Simulation summary

## Pt5Fe (space group P-62m), (10-10) surface, 12.4 Å film
PBEsol results
surface energy per unit area: 2.4 J/m2

## SnI2O6F2 (space group P21), two-dimensional structure, 1 layer
r²SCAN+D3(BJ) results
conduction band minimum below the vacuum level: 3.5 eV

## In2Hf6N (space group Fm-3m)
PBEsol results
formation energy from the elements: -0.6 eV/atom

## gamma-copper(I) iodide
r²SCAN results
computed E_g (direct): 1.669 eV
measured: band gap 2.95 eV (298 K)